| Crystal | System | Method | Remark | Result |
|---|---|---|---|---|
| the reaction Ti(CH3)* → Ti* + CH3* on Si/Ti-terminated C54-TiSi2(131) (axes a < b < c) | - | harmonic transition-state theory on rev-vdW-DF2 | this method missed its lab check on barriers | decadic logarithm of the forward rate coefficient in s⁻¹ at 200 °C 3.9; decadic logarithm of the forward rate coefficient in s⁻¹ at 300 °C 5.4; decadic logarithm of the forward rate coefficient in s⁻¹ at 400 °C 6.4; log10 of the reverse rate constant in s⁻¹ at 300 °C, per site at unit coverages 9.9 |
| reaction Al(N(CH3)3)* → Al* + N(CH3)3* on Rh(111) precovered with 9.9 AlCl per nm² | 1.01 nm² cell | harmonic transition-state theory on r2SCAN+rVV10//rev-vdW-DF2 | the same calculation in rev-vdW-DF2 missed its lab check on clean surfaces' barriers; the surface itself rearranges; the layer rearranges into a higher form than its reference, and a lower one may exist; an adsorbed state may be short-lived; the saddle has no imaginary mode on a rigid slab; the slab's lower magnetic state isn't used | decadic logarithm of the forward rate coefficient in s⁻¹ at 200 °C 7.5; decadic logarithm of the forward rate coefficient in s⁻¹ at 300 °C 8.6; decadic logarithm of the forward rate coefficient in s⁻¹ at 400 °C 9.3 |
| reaction Zr(C2H4)CpCl2* → ZrCpCl2* + C2H4* on Al-terminated D023-ZrAl3(110) | - | harmonic transition-state theory on RPBE//rev-vdW-DF2 | - | decadic logarithm of the forward rate coefficient in s⁻¹ at 200 °C 12.4; decadic logarithm of the forward rate coefficient in s⁻¹ at 300 °C 12.5; decadic logarithm of the forward rate coefficient in s⁻¹ at 400 °C 12.5; log10 of the reverse rate constant in s⁻¹ at 300 °C, per site at unit coverages 6.0 |
| the reaction Ru(acac)2(CO)2* → Ru(acac)2(CO)* + CO* on Ru(0001) precovered with 5.0 CH3 per nm² | 1.59 nm² cell, acac: acetylacetonate | harmonic transition-state theory on r2SCAN+rVV10//rev-vdW-DF2 | the same calculation in rev-vdW-DF2 missed its lab check on clean surfaces' barriers; may be too fast, as any rise to the separated fragments isn't counted | decadic logarithm of the forward rate coefficient in s⁻¹ at 200 °C 10.0; decadic logarithm of the forward rate coefficient in s⁻¹ at 300 °C 10.5; decadic logarithm of the forward rate coefficient in s⁻¹ at 400 °C 10.9 |